Formula & Space group & Functional & Average volume per atom [Å^3/atom] \\
\hline
Ti7Pt8InSi8 & F-43m & DFT-r2SCAN & 17.1 \\